{"compound": "cubic Hf3Sn", "space_group": "#221", "method": "DFT-PBEsol", "mean Fermi velocity [10⁵ m/s]": 3.107}